First-principles data

DFT-r2SCAN gives an unsupported 0.73-nm-thick nanosheet with (111) faces, made of molybdenum in Im-3m, no. 229 (slab of 8 atomic layers, ordered F adlayer (5.8 atoms/nm²) on the top surface, 300 K, transport along [10-1], projected onto atomic spheres) a proportion of the total ballistic conductance G_bal in atomic plane 6, counting from the top of 17.6 %, a proportion of the total ballistic conductance G_bal in atomic plane 7, counting from the top of 17.4 % and a proportion of the total ballistic conductance G_bal in atomic plane 8, counting from the top of 16.8 %.
LC-ωPBE predicts that dangling bond on a silicon atom with two nitrogen and one oxygen nearest neighbors, in the vicinity of the Si4O5N2/Si(001) interface (4.1 Å into the amorphous Si4O5N2 from interface 1, total charge 0, reaction: Si• + HCl → Si-Cl + H) (remark: one path at one site in one model; the released atom ends up bonded, not free; not checked against measurements) has a forward barrier height of 0.15 eV.
rev-vdW-DF2 gives Ni(111) with adsorbed CH2C(C)NCHC a sum of net atomic Bader charges over the adsorbate of -1.01 e, a change in work function due to adsorption of one adsorbate per 0.85 nm² of -0.35 eV and a highest harmonic wavenumber of the adsorbate of 3004 cm-1.
TASK on r²SCAN+rVV10 geometries gives V-doped 2H-MoS2 (P63/mmc) with 2% of Mo sites substituted (3.7×10²⁰ cm⁻³) (layered bulk, neutral dopants in a periodic supercell, undoped r2SCAN+rVV10 lattice parameters, without SOC) (remark: not checked against measurements) a VBM position above EF of 0.228 eV and a conduction band edge energy measured from the Fermi level of 1.419 eV.